DFT results

Calculations on α-PbO2-type GeO2 with PBE (remark: doubtful: it includes the strain energy of another functional's geometry) yield an E_f of -1.52 eV per atom. As measured, GeO2 (phase not stated) has a formation enthalpy of -536.8 kJ/mol, or -1.855 eV/atom (298 K).